Computed values

one Al interstitial in carbon-doped oxide (SiCOH) with one in four bridges being CH2, charge 0, mean over cells' lowest sites; r²SCAN (remark: not checked against measurements; the glass is a bond-switching model); solution energy with bulk aluminum as the reference state 2.03 eV; solution energy referenced to the isolated Al atom -1.56 eV
hydroxylated monoclinic ZrO2 (-111) facet with 4.5 μ-OH groups per nm², N atom (in C7H12HfNO; bonded to 2 C and Hf, and to Zr of the surface) of the adsorbed product of the step O-Hf(C5H5)(NMe2)2* + H2O → O-Hf(C5H5)(NMe2)(OH)* + HNMe2 (earlier: HfCp(NMe2)3 binds at O-H and loses NMe2 as HNMe2), coverage 0.75 per nm²; r2SCAN+rVV10 (remark: the product may have lower forms); shortest N-C bond distance 1.47 Å; longest N–C bond length 1.48 Å; internuclear distance of the nitrogen-hafnium bond 2.18 Å; distance from adsorbate N to the bonded surface Zr atom 2.50 Å; Δz above the uppermost heavy atom of the adsorbate-free surface 1.2 Å
surface reaction CCHCCHO(ads) + O(ads) → CCHCCO(ads) + OH(ads) on Ru(10-11); harmonic transition-state theory on optB88-vdW//rev-vdW-DF2 (remark: the same calculation in rev-vdW-DF2 missed its lab check on barriers); log10 of the forward rate constant in s⁻¹ at 200 °C, per site at unit coverages -6.0; log10 of the forward rate constant in s⁻¹ at 300 °C, per site at unit coverages -2.6; log10 of the forward rate constant in s⁻¹ at 400 °C, per site at unit coverages -0.3; log₁₀(k_−1/s⁻¹), reverse step, per site with θ = 1 for each reacting adsorbate, T = 300 °C 1.3
Si(110) surface with all other sites capped by H, band of the Si-H stretch of SiH bonded to Ge and two Si (one mode per cell) at the reacting site after the step SiH2Cl2(g) → SiHCl2* + H* (at two bonded surface atoms (bare Ge and bare Ge)), 1.3 nm² cell; rev-vdW-DF2 (remark: not checked against measurements; the product may have lower forms); IR intensity per cell with the field normal to the surface 3.3 km/mol
α-Ga2O3 (R-3c, no. 167), F_i center, in the growth that favours it most, with chemical potentials relative to the elements of -2.7 eV for F; r2SCAN with HSE06 band edges (remark: a lower state may be missing; the guest may have taken a host atom's site; not checked against measurements); E_f(q = +2, EF = E_VBM) 0.84 eV
aqueous cleavage of the Si-O bond of Si(OSi(OH)3)F2-OSi(OH)3 (a cluster model of SiO2) by F⁻, 3 further explicit waters, etchant at 1 mol/L, associative path; ωB97M-V/SMD//B3LYP-D4 (remark: this method missed its lab check); third-intermediate (adduct) electronic energy relative to the reactants at infinite separation -60.1 kJ/mol; electronic energy of TS4 (H transfer) relative to the separated reactants -60.5 kJ/mol; IM4 adduct electronic energy relative to the sum of the isolated reactant energies -66.6 kJ/mol; electronic energy change from the separated reactants to the fifth intermediate (an adduct) -72.4 kJ/mol; electronic energy of the fifth saddle point (breaking of the silicon–oxygen bond) measured from the separated-reactant limit -70.4 kJ/mol; electronic energy change from the isolated reactants to the product complex -99.1 kJ/mol
2H-MoSe2 (P63/mmc), C on Se's site; HSE06 (remark: a further charge may be stable); maximum stable charge state, q_max 0.00 e; lowest stable charge state -1 e
amorphous In-Ga-Zn-O (In:Ga:Zn = 2:1:1), O atom (bonded to 1 In, 1 Ga and 1 Zn at 1.86 to 2.10 Å), defect-free, quenched sample 3; HSE06 on r2SCAN geometries (remark: such values missed their lab check; a learned potential made the glass); ¹⁷O QCC (C_Q) 5.32 MHz
amorphous In-Ga-Zn-O (In:Ga:Zn = 1:2:1), O atom (bonded to 1 In and 2 Ga; 2.11 Å from the defect) at interstitial H (charge +1; as a hydroxyl; nearest metals Ga at 2.4 Å, Zn at 2.7 Å, In at 2.7 Å, Ga at 2.8 Å and In at 3.0 Å); HSE06 on r2SCAN geometries (remark: such values missed their lab check; a learned potential made the glass); ¹⁷O QCC (C_Q) 4.82 MHz
the gas-phase ion-pair formation e⁻ + MoBr4 → MoBr3⁺ + Br⁻ + e⁻; CCSD(T)//ωB97X-D3(BJ) (remark: not checked against measurements); 0 K thermochemical limit for the reaction 8.19 eV
a-In-Ga-O (cation ratio In:Ga = 1:5), O vacancy holding one H (charge 0; as H on metal; the missing O was bonded to 3 Ga; nearest metals Ga at 1.8 Å, Ga at 2.0 Å, Ga at 2.7 Å, Ga at 3.1 Å and Ga at 3.4 Å); LAK on r2SCAN geometries (remark: not checked against measurements; a learned potential made the glass; this form is never the stable one in HSE06); square root of the second central moment of the full EPR spectrum due to In, Ga and H hyperfine interactions 119.6 mT; root-mean-square width of the entire electron spin resonance spectrum arising from indium, gallium and hydrogen hyperfine interactions (neglecting the nucleus that broadens it most) 17.2 mT; normalized participation ratio of the spin density (~180-atom cell) 0.026
one Ta atom on free-standing single-layer h-BN with one missing B atom, under 6% biaxial tensile strain; r2SCAN+rVV10 (remark: this method missed its lab check); maximum binding energy over all sites, relative to the free atom (positive = bound) 12.65 eV; energy at the top of the pass-through barrier, relative to the atom far from the sheet -12.62 eV; formation energy at the most stable site, referenced to bulk Ta -4.35 eV; transition-state energy of through-layer migration, bulk tantalum as reference -4.32 eV
wz-CoO(0001) with 5.7 bridging OH nm⁻², as a model of the native oxide on cobalt, H2 adsorbed on a full inhibitor layer of aniline (bound by aniline + OH* → C6H6N* + H2O; 3.6 per nm²), 1.40 nm² cell; HSE06-D3(BJ)//r2SCAN+rVV10 (remark: r2SCAN+rVV10 missed its lab check on layers' densities and losses; includes a rearrangement of the surface; the reference surface relaxed to a lower form); energy of molecular adsorption, with negative values meaning bound -0.10 eV
SiO2(101) (α-cristobalite, single SiOH: 4.9 nm⁻²), C atom (in C9H24N3Zr; bonded to 3 H and N; 3.3 Å above the adsorbate-free surface's top heavy atom) of the adsorbed product of the step O-H* + Zr(NEtMe)4 → O-Zr(NEtMe)3* + HNEtMe, coverage 0.61 per nm²; r2SCAN ΔSCF on r2SCAN+rVV10 geometries (remark: its lab check passed, but had no case like this; the product may have lower forms); C 1s core-electron binding energy (CEBE) from the adsorbate-free substrate's vacuum level on a scale anchored to one measured line 291.06 eV
rutile TiO2, F_O center, charge 0, spin 1/2, about Cs symmetry, nucleus: O with 3 Ti at 1.90 to 2.04 Å, 2.04 Å from the atom with the most spin; HSE06; isotropic hyperfine interaction with the oxygen-17 nucleus 3.66 MHz; ¹⁷O anisotropic hfi parameter (A∥ − a)/2 -1.57 MHz; spin-up minus spin-down electron count in the atom's Voronoi cell 0.014 electrons; Ns↑ − Ns↓ in the atom's PAW sphere -0.001 electrons; p-projected spin magnetization within the atom's PAW sphere -0.002 electrons
isolated neutral Li–Nb diatomic system, lowest electronic state found, relative to the separate atoms; scalar-relativistic LDA (remark: not checked against measurements); potential energy of interaction with the atoms 1.4 Å apart 4.115 eV; potential energy of interaction with the atoms 1.5 Å apart 2.812 eV; potential energy of interaction with the atoms 1.6 Å apart 1.909 eV; potential energy of interaction with the atoms 1.8 Å apart 0.248 eV; potential energy of interaction with the atoms 2 Å apart -0.610 eV; potential energy of interaction with the atoms 2.2 Å apart -1.087 eV
In2O3 with an amorphous structure, In atom (bonded to 5 O; 3.88 Å from the defect) at an O vacancy holding one H (charge +1; as H on metal; the missing O was bonded to 3 In; nearest metals In at 2.2 Å, In at 2.2 Å, In at 2.3 Å, In at 3.8 Å and In at 3.8 Å); HSE06 on r2SCAN geometries (remark: such values missed their lab check, which had only other elements; a learned potential made the glass; the sign means little, as η is near 1); ¹¹⁵In NQCC (C_Q) 95 MHz
Ge(111)-H surface, neutral Si atom on Ge's site, 1.25 nm² cell; r2SCAN+rVV10 (remark: this method missed its lab check); segregation energy from the eighth atomic layer to the top atomic layer (negative if favourable) -0.15 eV; segregation energy from the eighth atomic layer to the second atomic layer (negative if favourable) -0.02 eV; segregation energy from the eighth atomic layer to the third atomic layer (negative if favourable) -0.01 eV; segregation energy from the eighth atomic layer to the fourth atomic layer (negative if favourable) 0.00 eV
orthorhombic Pd2Nb (Immm, no. 71); HSE06 (remark: not checked against measurements); G/A (ballistic) across (111) 0.972 ×10¹⁵ S/m²; mean ballistic G/A, averaged over all planes 0.855 ×10¹⁵ S/m²
Cl adsorbed on clean Cu(100), coverage 7.9 nm⁻², 1.01 nm² cell; rev-vdW-DF2//r2SCAN+rVV10 (remark: r2SCAN+rVV10 missed its lab check on level shifts); Φ 5.45 eV; work function change relative to the unmodified surface 0.69 eV
the aqueous cleavage of the Si-Si bond of SiH(OH)-SiH2 in the ring SiH(OH)(SiH2)3 (a cluster model of amorphous silicon) by HF, 3 further explicit waters, etchant at 1 mol/L, associative path; ωB97M-V/SMD//B3LYP-D4 (remark: this method missed its lab check); complexation free energy at 25 °C (reactant complex minus separated reactants) 21.7 kJ/mol; first transition-state free energy with respect to infinitely separated reactants (silicon–fluorine bond formation and hydrogen transfer, 25 °C) 54.6 kJ/mol; Gibbs free energy at 25 °C of adduct intermediate Int1 referenced to the infinitely separated reactants 38.1 kJ/mol; G(TS2) − G(separated reactants) for the Si–Si bond-breaking step at 25 °C 48.9 kJ/mol; relative Gibbs energy ΔG of INT2 (bond cleaved, incoming group bound to the central atom, 25 °C, separated reactants as zero) 15.5 kJ/mol; relative free energy of the product complex (PC) at 25 °C, with the sum of the isolated reactants set to zero -136.6 kJ/mol
a-In-Zn-O (cation ratio In:Zn = 1:2), In atom (neighbours O at 2.08, 2.08, 2.10 and 2.36 Å; H at 1.96 and 2.10 Å; nearest metal Zn at 2.96 Å; 1.91 Å from the defect) at an O vacancy holding two H (charge +1; as two H on metals; the missing O was bonded to 1 In and 3 Zn; nearest metals Zn at 1.7 Å, In at 1.9 Å, Zn at 2.2 Å, Zn at 2.7 Å and In at 3.2 Å); r²SCAN (remark: a learned potential made the glass; this method's Ga and In couplings were 30 to 70% too small in two measured radicals; the isotropic part lacks core polarization; this form is never the stable one in HSE06); Fermi contact term for ¹¹⁵In -206 MHz; A_min(¹¹⁵In) (hyperfine principal value of smallest magnitude) -188 MHz; ¹¹⁵In hyperfine coupling tensor principal component (intermediate in magnitude) -211 MHz; principal hyperfine parameter Aii of ¹¹⁵In (largest in magnitude) -220 MHz
H3PO4 attack on a SiF3-OGe(OH)3 cluster representing oxidized SiGe with Si–O bond rupture in aqueous medium, 3 further explicit waters, etchant at 1 mol/L, associative path; ωB97M-V/SMD//B3LYP-D4 (remark: this method missed its lab check); E_elec(RC) rel. to isolated reactants -54.7 kJ/mol; electronic energy ΔE of the first TS (formation of the silicon-oxygen bond) with the isolated reactants as zero -59.3 kJ/mol; electronic energy of the first intermediate (adduct) relative to the separated reactants -70.8 kJ/mol; relative electronic energy of TS2 (Si–O bond forming, separated reactants = 0) -54.3 kJ/mol; electronic energy of the second intermediate (adduct) relative to the isolated reactants -70.5 kJ/mol; electronic energy of the third saddle point (H transfer) relative to the separated-reactant limit -57.2 kJ/mol
gas-phase negative ion formation via e⁻ + ZrF3Cl → ZrF2Cl⁻ + F; ωB97M-V//ωB97X-D3(BJ) (remark: not checked against measurements); 0 K thermochemical limit for the reaction 5.47 eV
the gas-phase reaction P(NMe2)3 + NH3 → P(NH2)(NMe2)2 + HNMe2; ωB97M-V//PBE0-D3(BJ) (remark: not checked against measurements; the barrier from the reactants' complex may be much higher); single-step enthalpy barrier at 298 K from separated reactants 186.1 kJ/mol; ΔG‡ (298 K, 1 bar), one step, relative to separated reactants 236 kJ/mol; ΔG‡ (500 K, 1 bar), one step, relative to separated reactants 269 kJ/mol; ΔG‡ (700 K, 1 bar), one step, relative to separated reactants 301 kJ/mol
Rh-on-Rh(111) thermal ALD (Rh(hfac)(CO)2 → HCHO), doses: 10 Pa for 2 s then 100 Pa for 10 s, with 5 s purges, hfac: hexafluoroacetylacetonate; a mean-field microkinetic model on RPBE//rev-vdW-DF2 (worse than guessing on published processes) (remark: this model missed its lab check; the model has no sink for the precursor's carbon, so any that stays limits growth; no growth of Rh, with solid C favoured; that may be false, as this functional puts deposition too far uphill); net areal density of Rh atoms added per cycle at 100 °C 0.00 atoms/nm²; net areal density of Rh atoms added per cycle at 300 °C 0.00 atoms/nm²; net areal density of Rh atoms added per cycle at 400 °C 0.00 atoms/nm²
gaseous Ti(MeCp)I3, name: triiodo(methylcyclopentadienyl)titanium; binary-encounter-Bethe (BEB) theory on Hartree-Fock orbitals with an ωB97M-V threshold (remark: not checked against measurements; Hartree-Fock's electronic state may differ from DFT's); total ionisation cross section σ_ion for 10 eV electrons 0.973 Å²; total ionisation cross section σ_ion for 12 eV electrons 3.45 Å²; total ionisation cross section σ_ion for 15 eV electrons 8.35 Å²; total ionisation cross section σ_ion for 20 eV electrons 15.4 Å²; total ionisation cross section σ_ion for 30 eV electrons 24.4 Å²; total ionisation cross section σ_ion for 50 eV electrons 30.6 Å²
metathesis reaction Nb(CH3O)5 + Si2H6 → NbH(CH3O)4 + CH3OSiH2SiH3 in the gas phase; ωB97X-D3(BJ); activation entropy ΔS‡ at 298 K and 1 bar for the singlet pathway from isolated reactants -194.3 J/(mol K); vibrational zero-point component of Δ‡H on the singlet PES referenced to the separated reactants 9.8 kJ/mol
otherwise H-covered Ge(001)-2×1, reaction SiH4(g) → SiH3* + H* (dissociative adsorption) at the two atoms of one dimer (bare Ge and bare Ge), 2.56 nm² cell; rev-vdW-DF2//r2SCAN+rVV10 (remark: not checked against measurements); E_ads of the unreacted molecule (negative = bound) -0.29 eV; E_rxn (product vs. separated reactants) -1.30 eV
wurtzite GaN with substitutional Zn on 18.8% of cations, charge-compensated by N vacancies on 6.25% of the N sublattice, stress-free, one quasi-random Ga39Zn9N45 cell, lowest unconstrained path found for polarization reversal in 48 formula units; HSE06 on r2SCAN+rVV10 geometries; theoretical band gap (at the transition state) 1.74 eV
gas-phase reaction Ti(CH3CH(CH3)O)4 → TiH(CH3CH(CH3)O)3 + CH3C(CH3)O; rev-vdW-DF2//PBE0-D3(BJ) (remark: the same calculation in ωB97M-V missed its lab check on main-group barriers; the saddle lies below the separated products); activation enthalpy at 298 K (one step) 180.3 kJ/mol
ZrIrSi (Pnma), r2SCAN structure, axes b < a < c; HSE06; vF (Fermi-surface average) 3.65 ×10⁵ m/s